Computed values

* monoclinic ordered MgZnSi0.5Ge0.5O4 in Cm, at a pressure of 16 GPa: HSE06@PBE computed electronic band gap 4.2 eV
* cubic CdSe (cadmium(II) selenide) in I-43m: hybrid DFT (HSE06) computed electronic band gap 2.0 eV [expt.: CdSe (P63mc): band gap = 1.74 eV (300 K)]
* Zr3W3C5 in Cm, -1% biaxial strain in the (001) plane: vdW-DF-cx computed electronic band gap 0.0 eV
* monoclinic C4H6N6Se3 in C2/c: mBEEF computed electronic band gap 1.4 eV
* Ta2NbS4 in Pm: optPBE-vdW computed electronic band gap 0.0 eV
* trigonal AgBi2 in P-3m1, in the unit cell of HgBi2: PBEsol+D3 computed electronic band gap 0.0 eV [expt.: unstrained AgBi2 (phase not stated): band gap = 0 eV (a metal, no gap)]
* cubic MgScIr4 in F-43m, ε = +1% along [111], all other strain components zero: r²SCAN+SOC computed electronic band gap 0.0 eV
* Ta5In3 in Cmmm: v2-sregTM computed electronic band gap 0.0 eV
* gamma′-AlCo3, biaxial ε∥ = -1.5%, (001) plane: HLE17 computed electronic band gap 0.0 eV
* β-zinc pyrovanadate: hybrid DFT (HSE06) computed electronic band gap 3.5 eV
* orthorhombic C3N in Cmmm: rev-vdW-DF2 computed electronic band gap 0.0 eV
* Be2SnPbSb4 in I-4: DFT (r2SCAN) computed electronic band gap 0.0 eV